Calculated properties

With r²SCAN+rVV10, we obtain for antipolar orthorhombic (Pbca) ZrO2 with Si on 6.25% of the cation sites, with the dopants filling adjacent cation planes in turn, normal to the polar phase's c axis (stress-free, Zr30Si2O64 cell) an effective coordination number of Si of 4.4, a mean bond length of Si of 1.697 Å, an effective coordination number of Zr of 6.7, a mean bond length of Zr of 2.144 Å, an effective coordination number of O of 3.1 and a mean bond length of O of 2.091 Å.